Simulation summary

Calculations on the gas-phase reaction B(OtBu)3 + H2S → B(OtBu)2(SH) + tBuOH with ωB97M(2)//PBE0-D3(BJ) (remark: not checked against measurements) yield a ΔH_298K for the reaction of 67.3 kJ/mol.
With r2SCAN+rVV10, we obtain for the reaction O-H* + NbF5 → O-NbF4* + HF (first ligand exchange) on hydroxylated α-cristobalite SiO2(101) (single silanols, 4.9 OH/nm²) (1.63 nm² cell) a zero-point correction to the barrier height measured from the adsorbed reactants of -0.03 eV, a ΔZPE (separated reactants → transition state) of 0.01 eV, a vibrational zero-point contribution to the adsorption energy ΔE_ads in the pre-reaction complex of 0.04 eV and a change in zero-point energy from isolated reactants to isolated products of -0.08 eV.
With unimolecular rate theory on CCSD(T)//PBE0-D3(BJ), we obtain for gaseous WF5 (10 Pa in 100 Pa of N2) (remark: the same calculation in ωB97M-V missed its lab check on main-group rates) an upper bound on the total one-step unimolecular decomposition rate constant, as log10(k/s⁻¹), at 100 °C of -45.1, an upper bound on the total one-step unimolecular decomposition rate constant, as log10(k/s⁻¹), at 200 °C of -32.2, an upper bound on the total one-step unimolecular decomposition rate constant, as log10(k/s⁻¹), at 300 °C of -23.7 and an upper bound on the total one-step unimolecular decomposition rate constant, as log10(k/s⁻¹), at 400 °C of -17.8.
Calculations on aqueous-phase oxidation by peroxyacetic acid of the Si-Si bond in silicon modeled as a SiH2(OH)-Si(SiH3)3 cluster (3 further explicit waters, etchant at 1 mol/L, multistep oxidation) with LC-ωPBE-D3(BJ)/SMD//B3LYP-D4 (remark: this method missed its lab check; the change with temperature is unreliable) yield a log10(k_Eyring/s⁻¹) per bond at 80 °C with 1 mol/L etchant of -2.9.
Calculations on gaseous Si(iBu)Cl3 (name: trichloro(isobutyl)silane) with ωB97M-V//ωB97X-D3(BJ) yield a cation relaxation energy (E_relaxed − E_neutral geometry) of -0.82 eV.
Calculations on interstitial Fe in beta-Si3N4 (P63/m) (charge +1, 3 unpaired electrons, no free-carrier scattering, 1e20 defects/cm³, averaged over directions) with r2SCAN + T-matrix and Boltzmann transport (remark: this method missed its lab check on dopants that give free carriers; the defect's scattering is probably a little low; leaves out scattering by the defect's spin or reorientation; this method makes the pure crystal's conductivity far too high) yield an additional thermal resistivity at 300 K of 2.0 m K/kW.
With RPBE//rev-vdW-DF2, we obtain for Cl–H bond cleavage in adsorbed HCl, leaving Cl* and H*, on tetragonal WSi2(112) with Si termination an activation energy from the adsorbed reactant of 0.28 eV and a transition-state energy referenced to the vapor-phase reactant of 0.29 eV.
With r2SCAN meta-GGA, we obtain for the V_As defect at the 90° Shockley partial with As core in GaAs (gallium arsenide) (F-43m) (Burgers vector 1/6⟨112⟩, line along ⟨110⟩, glide plane (111), core structure: glide set, with the double-period reconstruction, one defect per 16.0 Å of line) (remark: a neighbour fills the vacancy at the core or in the bulk) a separation between the most favourable binding site and the centre of the dislocation core in charge state -1 of 0.5 angstrom.
With r2SCAN meta-GGA, we obtain for interfacial Al in the Ru(0001)/N-TiN(111) coincidence interface (N-terminated TiN) (one solute atom per 1.01 nm², matched at 16:13 surface cells, rotated by 13.9°, TiN strained by 0.3% and 0.3%) (remark: this method missed its lab check; an idealized interface, with no sites tried inside the TiN) a Rice-Wang ΔW_sep per solute, solute retained on the cleaved Ru surface (< 0 embrittling) of -0.14 eV and a change in work of separation per area for cleavage that leaves the solute on ruthenium of -0.02 J/m^2.
Calculations on Ni5P2 (P6_3cm) with rev-vdW-DF2 (remark: has imaginary modes) yield a nearest-neighbor Ni-Ni distance of 2.422 angstrom and a closest Ni-P contact of 2.175 angstrom.
With ωB97X-D3(BJ), we obtain for gaseous Mo(NMe2)⁻ (quintet, anion of: (dimethylamido)molybdenum) a Hirshfeld charge of the molybdenum atom of -0.53 e, a Hirshfeld charge of the dimethylamido group of -0.47 e, a Hirshfeld spin density on Mo of 3.83 and a Hirshfeld α − β electron population of the N(CH₃)₂ fragment of 0.17.
Calculations on bond cleavage in gaseous WOCl2⁻ yielding WOCl⁻ and a neutral Cl atom with ωB97M-V//ωB97X-D3(BJ) (remark: not checked against measurements; a ground state's spin is unsure) yield a fragmentation energy at 0 K of 4.73 eV.
With r2SCAN + a Boltzmann size-effect model, we obtain for AlLi2Pd (F-43m) ((110) top surface, current along [1-10], single crystal with fully diffuse surfaces) (remark: not checked against measurements; its bulk resistivity comes from a calculation that missed its lab check) a 295 K resistivity of a 5 nm-thick film of 12.8 micro-ohm cm, a 295 K resistivity of a 10 nm-thick film of 10.4 micro-ohm cm and a 295 K resistivity of a 20 nm-thick film of 8.93 micro-ohm cm.
With r2SCAN meta-GGA, we obtain for an In atom (neighbours O at 2.06, 2.15, 2.18 and 2.32 Å; H at 1.81 Å; nearest metal Zn at 3.10 Å; 1.81 Å from the defect) at an O vacancy holding one H (charge -1; as H on metal; the missing O was bonded to 3 In; nearest metals In at 1.9 Å, In at 2.2 Å, In at 2.4 Å, In at 2.5 Å and Ga at 3.6 Å) in amorphous In-Ga-Zn oxide (In:Ga:Zn = 5:1:6) (remark: such values missed their lab check, which had only other elements; a learned potential made the glass; it may ionize in a larger cell; metals trap two of the electrons, and in HSE06 such forms are almost never as stable as charge +1; includes a lasting rearrangement of the glass) a QCC C_Q for In-115 of -188 MHz and an electric field gradient asymmetry parameter of 0.89.
Calculations on the reaction Zn(N(CH3)2)* → Zn* + N(CH3)2* on Mo(110) with r2SCAN+rVV10//rev-vdW-DF2 (remark: this method puts whole depositions too far uphill) yield a ΔE_rxn (species adsorbed separately) of -0.49 eV.
Calculations on oxygen vacancies in monoclinic gallium(III) oxide (threefold (two octahedral Ga neighbors) O site, neutral, 1e20 defects/cm³, 300 K, relaxation-time approximation) with PBEsol (partly with r2SCAN force constants) + T-matrix and Boltzmann transport (remark: the same calculation in r2SCAN missed its lab check; a lower structure may have been missed; this charge state may not be the stable one) yield a phonon frequency at 50% cumulative lattice thermal conductivity of 2.3 THz and a phonon mean free path at 50% cumulative thermal conductivity of 44 nm.
With HSE06 hybrid DFT, we obtain for a chlorine interstitial (Cl_i) in cuprite (copper(I) oxide) (with the pure elements as reservoirs) (remark: a lower state may be missing; not checked against measurements) a defect formation energy at mid-gap of 1.70 eV, a lowest-formation-energy charge state at midgap of -1 e, a charge-state 0 formation energy (EF at the VB maximum) of 1.77 eV and a charge-state -1 formation energy (EF at the VB maximum) of 2.72 eV.
Calculations on an isolated slab with 6 metal-atom layers built from bulk P42/nmc HfO2 in the (001) orientation (indexed on a 3.6 × 3.6 × 5.2 Å cell, with 2 HF taken up on each face per 25 Å² cell) with LDA on r2SCAN+rVV10 geometries (remark: not checked against measurements) yield an E(parent bulk) − E(monoclinic P21/c bulk) of 114.6 meV per cation.
Calculations on the reaction MoOCl3* + H2 → MoHOCl2* + HCl on amorphous Al2O3 with 7.2 OH/nm², functionalized by O-H* + MoOCl4 → O-MoOCl3* + HCl (1.11 nm² cell) with HSE06-D3(BJ)//r2SCAN+rVV10 (remark: not checked against measurements; one patch of a glass that a learned potential made; the slab has a lower form) yield an activation energy from the adsorbed state of 1.09 eV, a transition-state energy referenced to the reactants at infinite separation of 0.94 eV, an energy of the adsorbed products relative to the separated reactants of 0.52 eV, a reaction energy from the separated reactants to the separated products of 0.84 eV and a byproduct desorption energy, E_des of 0.32 eV.
With r2SCAN meta-GGA, we obtain for HfN (hafnium nitride) (Fm-3m) (in tension along [100], other stresses relaxed) (remark: this method missed its lab check; in r2SCAN an instability sets in before the peak) an ideal tensile strength (first maximum of the true stress) of 31.1 GPa and a σ_ideal/E of 0.051.
With CCSD(T)//ωB97X-D3(BJ), we obtain for the gas-phase dissociative ionization e⁻ + AlMe2(SiMe3) → AlMe2 + SiMe3⁺ + 2 e⁻ (remark: not checked against measurements) a thermodynamic threshold energy at 0 K of 9.25 eV.
Calculations on the etch reaction CuCl2(s) + Hhfac(g) → CuCl(hfac)(g) + HCl(g) of bulk CuCl2 crystal (C2/m) with HSE06-D3(BJ)//r2SCAN+rVV10 (remark: only r2SCAN+rVV10 has a lab check's verdict) yield a ΔE_overall per atom removed of 1.76 eV.
With r2SCAN meta-GGA, we obtain for a stack of SiO2 on diamond(111) (interface 1) (remark: one small model of the interface; the same calculation in HSE06 missed its lab check) a valence band offset (VBM of diamond less that of amorphous SiO2) of 3.30 eV and a conduction band offset (CBM of amorphous SiO2 less that of diamond) of -1.29 eV.
Calculations on the gas-phase dissociative ionization e⁻ + InH2(NEt2) → InH(NEt2)⁺ + H + 2 e⁻ with PBE0-D3(BJ)//ωB97X-D3(BJ) (remark: not checked against measurements) yield a thermodynamic threshold energy at 0 K of 8.88 eV.